Calculated properties

NiO (Fm-3m), Au substituting for Ni, 12.5% Au; LDA+U (remark: not the ground state); net spin moment of the cell 13 μB; largest spin moment on one atom 1.784 μB
rhombohedral BiAlO3 (R3c), V substituting for Al, 25% V; HSE06; net spin moment of the cell 2 μB; largest spin moment on one atom 1.880 μB
delafossite AgAlO2 (R-3m), ruthenium substitutional on aluminum, 1 of 7 replaced; PBEsol; net spin moment of the cell 1 μB; largest spin moment on one atom 0.606 μB
two-layer pseudowollastonite (CaSiO3), zirconium substitutional on calcium (site 2 of 2), 1 of 6 replaced; r2SCAN+D3(BJ); net spin moment of the cell 2 μB; largest spin moment on one atom 1.058 μB
CuAu-ordered CuAlSe2 (P-4m2), zinc substitutional on copper, 1 of 8 replaced; HSE06+D3(BJ) (remark: doubtful); net spin moment of the cell 0.250 μB; largest spin moment on one atom 0.015 μB
delafossite LaCuO2, sodium substitutional on lanthanum, 1 of 8 replaced; PBEsol; net spin moment of the cell 1.996 μB; largest spin moment on one atom 0.157 μB
YHfCo4 (F-43m), neutral Co vacancy, 24-atom cell; PBEsol (remark: doubtful: two programs disagree under PBEsol); net spin moment of the cell 8.922 μB
In3Ga3As2Sb4 (P3m1), neutral In vacancy (site 1 of 3), 36-atom cell; r²SCAN (remark: doubtful); net spin moment of the cell 0.333 μB; largest spin moment on one atom 0.047 μB
BaCoS2O8 (C2/m), neutral missing oxygen atom (site 3 of 3), simulation box of 36 atoms; vdW-DF2; net spin moment of the cell 9 μB; largest spin moment on one atom 2.635 μB
Mg2SiO4 (Cmc21), Ru substituting for Si, 1 in 6; mBEEF; net spin moment of the cell 1.999 μB
β-KP2SbSe6 (P21), barium substitutional on potassium, 1 of 4 replaced; r²SCAN; net spin moment of the cell 1 μB; largest spin moment on one atom 0.326 μB
tetragonal Cu2CdGeSe4, chromium substitutional on germanium, 1 of 5 replaced; PBEsol; net spin moment of the cell 2 μB; largest spin moment on one atom 2.232 μB
sodium neptunium oxide Na4NpO5 (I4/m), neutral missing oxygen atom (5-fold site), simulation box of 30 atoms; r²SCAN; net spin moment of the cell 5 μB; largest spin moment on one atom 2.171 μB
calcium lanthanum ruthenium oxide Ca2LaRuO6 (R-3), cobalt substitutional on ruthenium, 1 of 4 replaced; PBEsol (remark: doubtful: the moment doesn't fit the electron count, so bands are partly filled on this k-mesh); net spin moment of the cell 9.162 μB; largest spin moment on one atom 1.734 μB
lithium calcium rhenium oxide LiCa2ReO6 (C2/m), neutral missing oxygen atom (2-fold site), simulation box of 40 atoms; r2SCAN+D3(BJ); net spin moment of the cell 2 μB; largest spin moment on one atom 0.389 μB
yttrium indium oxide YInO3 (Pnma), mercury substitutional on indium, 1 of 8 replaced; LDA; net spin moment of the cell 1 μB; largest spin moment on one atom 0.188 μB